DFT results

We ran ωB97X-D3(BJ) on gaseous SnHMe3⁺ (doublet, cation of: hydridotrimethyltin) and found that its lowest Hirshfeld spin population among the CH3 ligands is 0.04 and its highest Hirshfeld spin population among the methyl ligands is 0.74. We ran ωB97X-D3(BJ) on gaseous In(C5Me5)Me2⁺ (doublet, cation of: dimethyl(pentamethylcyclopentadienyl)indium) and found that its lowest Hirshfeld spin population among the CH3 ligands is 0.00 and its highest Hirshfeld spin population among the methyl ligands is 0.04. We ran ωB97X-D3(BJ) on gaseous SnH2Me2⁺ (doublet, cation of: dihydridodimethyltin) and found that its lowest Hirshfeld spin population among the CH3 ligands is 0.04 and its highest Hirshfeld spin population among the methyl ligands is 0.73.